Al2TeO6 [Pnma]
functional: DD-r2SCANH with spin-orbit coupling
difference between the lowest direct and fundamental band gaps (E_dir − E_g) in DD-r2SCANH: 0.01 eV

Ba2(SO4)2·H2O [P31]
functional: DD-r2SCANH with spin-orbit coupling
difference between the lowest direct and fundamental band gaps (E_dir − E_g) in DD-r2SCANH: 0.00 eV

chalcopyrite BeSiAs2 [I-42d]
functional: DD-r2SCANH with spin-orbit coupling
difference between the lowest direct and fundamental band gaps (E_dir − E_g) in DD-r2SCANH: 0.02 eV

KCu3S2 [C2/m]
functional: DD-r2SCANH with spin-orbit coupling
difference between the lowest direct and fundamental band gaps (E_dir − E_g) in DD-r2SCANH: 0.08 eV

SmAcO2I2 [Pmma]
functional: DD-r2SCANH
remark: 4f levels left out
difference between the lowest direct and fundamental band gaps (E_dir − E_g) in DD-r2SCANH: 0.00 eV

Na2AuAs [Cmcm]
functional: DD-r2SCANH with spin-orbit coupling
difference between the lowest direct and fundamental band gaps (E_dir − E_g) in DD-r2SCANH: 0.16 eV

NaInO2 (sodium indate) [R-3m]
functional: DD-r2SCANH with spin-orbit coupling
difference between the lowest direct and fundamental band gaps (E_dir − E_g) in DD-r2SCANH: 0.09 eV

Ca2YB2N4Cl [P-3m1]
functional: DD-r2SCANH with spin-orbit coupling
difference between the lowest direct and fundamental band gaps (E_dir − E_g) in DD-r2SCANH: 0.00 eV

Sr3Al2O5Te [P4/mmm]
functional: DD-r2SCANH with spin-orbit coupling
difference between the lowest direct and fundamental band gaps (E_dir − E_g) in DD-r2SCANH: 0.07 eV

ZnTa2O6 [P-3]
functional: DD-r2SCANH with spin-orbit coupling
difference between the lowest direct and fundamental band gaps (E_dir − E_g) in DD-r2SCANH: 0.16 eV

RhTaO4 [Cmm2]
functional: DD-r2SCANH with spin-orbit coupling
difference between the lowest direct and fundamental band gaps (E_dir − E_g) in DD-r2SCANH: 0.03 eV

Y2O2(SO4) (yttrium oxysulfate) [C2/c]
functional: DD-r2SCANH with spin-orbit coupling
difference between the lowest direct and fundamental band gaps (E_dir − E_g) in DD-r2SCANH: 0.06 eV

T2-MgAl2C2
functional: DD-r2SCANH
difference between the lowest direct and fundamental band gaps (E_dir − E_g) in DD-r2SCANH: 1.33 eV

ordered MgTe0.2Se0.6S0.2 [P3m1]
functional: DD-r2SCANH with spin-orbit coupling
difference between the lowest direct and fundamental band gaps (E_dir − E_g) in DD-r2SCANH: 1.01 eV

KNaBiS2 [P-1]
functional: DD-r2SCANH with spin-orbit coupling
difference between the lowest direct and fundamental band gaps (E_dir − E_g) in DD-r2SCANH: 0.25 eV

LiBaF3 [Pm-3m]
functional: DD-r2SCANH with spin-orbit coupling
difference between the lowest direct and fundamental band gaps (E_dir − E_g) in DD-r2SCANH: 0.00 eV

Sc2Ti5O13 [Cmcm]
functional: DD-r2SCANH
difference between the lowest direct and fundamental band gaps (E_dir − E_g) in DD-r2SCANH: 0.18 eV

BiB2AsO6 [P1]
functional: DD-r2SCANH with spin-orbit coupling
difference between the lowest direct and fundamental band gaps (E_dir − E_g) in DD-r2SCANH: 0.06 eV

Na2CaBr4 [I4/mmm]
functional: DD-r2SCANH with spin-orbit coupling
difference between the lowest direct and fundamental band gaps (E_dir − E_g) in DD-r2SCANH: 0.10 eV

Sb2OSe2 [C2/m]
functional: DD-r2SCANH with spin-orbit coupling
difference between the lowest direct and fundamental band gaps (E_dir − E_g) in DD-r2SCANH: 0.10 eV

Cu2Ga2Al4TeS9 [P1]
functional: DD-r2SCANH with spin-orbit coupling
difference between the lowest direct and fundamental band gaps (E_dir − E_g) in DD-r2SCANH: 0.00 eV

RbSm2CuS4 [Cmcm]
functional: DD-r2SCANH
remark: 4f levels left out
difference between the lowest direct and fundamental band gaps (E_dir − E_g) in DD-r2SCANH: 0.13 eV

BeGa2Se4 [Pmn21]
functional: DD-r2SCANH with spin-orbit coupling
difference between the lowest direct and fundamental band gaps (E_dir − E_g) in DD-r2SCANH: 0.00 eV

SiS2 (silicon disulfide) [P21/c]
functional: DD-r2SCANH
difference between the lowest direct and fundamental band gaps (E_dir − E_g) in DD-r2SCANH: 0.22 eV

Zr6O11 [Pmm2]
functional: DD-r2SCANH with spin-orbit coupling
difference between the lowest direct and fundamental band gaps (E_dir − E_g) in DD-r2SCANH: 0.47 eV

ordered Rb0.5K0.5Si [P23]
functional: DD-r2SCANH with spin-orbit coupling
difference between the lowest direct and fundamental band gaps (E_dir − E_g) in DD-r2SCANH: 0.00 eV

BeGeTeO6 [P42nm]
functional: DD-r2SCANH with spin-orbit coupling
difference between the lowest direct and fundamental band gaps (E_dir − E_g) in DD-r2SCANH: 0.00 eV

Lu2Zr3S9 [R-3m]
functional: DD-r2SCANH with spin-orbit coupling
difference between the lowest direct and fundamental band gaps (E_dir − E_g) in DD-r2SCANH: 0.02 eV

Cu2HgO4 [I41/a]
functional: DD-r2SCANH with spin-orbit coupling
difference between the lowest direct and fundamental band gaps (E_dir − E_g) in DD-r2SCANH: 0.02 eV

NaAgF2 [R-3m]
functional: DD-r2SCANH with spin-orbit coupling
difference between the lowest direct and fundamental band gaps (E_dir − E_g) in DD-r2SCANH: 0.39 eV

CdAl3PbAs5 [P1]
functional: DD-r2SCANH with spin-orbit coupling
difference between the lowest direct and fundamental band gaps (E_dir − E_g) in DD-r2SCANH: 0.00 eV

LaAlGe3O9 [R-3]
functional: DD-r2SCANH with spin-orbit coupling
difference between the lowest direct and fundamental band gaps (E_dir − E_g) in DD-r2SCANH: 0.24 eV